DFT results

When Ta2MoSe2S4 in P3m1 is calculated with r²SCAN+rVV10, the Ta spin moment magnitude (with SOC) is 0.27 μ_B and the net μ_spin (SOC) is 1.23 μB per formula unit.